Calculated properties

1. NbW2MoS8 [P3m1, No. 156], Nb(W)^0 (site 1 of 2), 36-atom cell, from the pure elements: rev-vdW-DF2 (remark: doubtful: it includes the strain energy of another functional's geometry) defect formation energy -0.56 eV
2. Ag3Cu2In [P-6m2, No. 187], Pd(Ag) (next to 12 Ag), 1 in 12: DFT-r2SCAN density of states within about 0.4 eV of the Fermi level 0.266 states/eV per atom
3. CSi5 [P-6m2, No. 187], V(Si)^0 (site 4 of 5), 36-atom cell, C-rich: DFT-r2SCAN defect formation energy 2.43 eV
4. B6N3AsP2 [P31m, No. 157]: DFT-PBE hole mass (harmonic mean over directions) 0.385 m_e, shear modulus (Hill average) 162.9 GPa, Young's modulus (Hill average) 385.5 GPa, highest zone-centre vibration of the computed cell 958.0 cm⁻¹, energy of mixing from B2NP and B2NAs in the P3m1 structure 0.017 meV/atom, Poisson's ratio (Hill average) 0.183
5. Cu2NiSn [P21/m, No. 11]: SevenNet-0 (machine-learned potential) bulk modulus 128 GPa
6. (110)-oriented LiCdPtSn surface [F-43m, No. 216], 4.6 Å film: DFT-r2SCAN mean distance to the nearest neighbour 2.768 Å, distance between the film's outermost nuclei 2.768 Å, shortest distance between two atoms 2.724 Å
7. cinnabar-type HgTe: PBEsol+D3(BJ) (remark: doubtful: it includes the strain energy of another functional's geometry) energy of formation 0.04 eV per atom [experiment: HgTe (F-43m): formation enthalpy = -33.9 kJ/mol (298 K)]
8. ordered CdS0.5Se0.5 [R3m, No. 160]: DFT-PBEsol volume 26.5 Å³ per atom
9. CoPd2Ni5Si8 [Pm, No. 6]: MACE-MPA-0 (machine-learned potential) bulk modulus 160 GPa
10. Ga4TeSe2S [P3m1, No. 156], V(Se)^0 (site 1 of 2), 32-atom cell: PBE+D3(BJ) mean outward shift of the defect site's first shell of neighbours -0.215 Å, largest shift of a host atom 0.219 Å
11. SrBiS2F, sheet: optB86b-vdW computed widest gap near the Fermi level 0.872 eV, computed gap between filled and empty levels 0.872 eV
12. (001)-oriented Al4GeO8 surface [C2/m, No. 12], 15.2 Å film: DFT-PBE electron affinity 4.68 eV
13. HfZr3CN3 [R3m], Sc substituting for Zr (site 2 of 3), 1 in 12: DFT-PBE lattice constant a 3.259 Å, lattice constant c 31.94 Å, mean distance from the doped site to its 6 nearest neighbours 2.330 Å, change in volume per atom -0.257 %
14. MgHgSeTe [R3m, No. 160], Mg(Te)^0, 28-atom cell, from the pure elements: DFT-PBEsol defect formation energy 1.07 eV
15. Ga4AlAs3PSb [Cm, No. 8]: DFT-PBEsol density 4.880 g/cm³, mean distance to the nearest neighbour 2.435 Å, lattice constant a 20.97 Å, lattice constant b 4.042 Å, lattice constant c 5.699 Å, β of the conventional cell 105.7 °
16. Mg4S2SeTe [P3m1], (11-20) surface, 8.4 Å film: DFT-HSE06 computed band gap 3.36 eV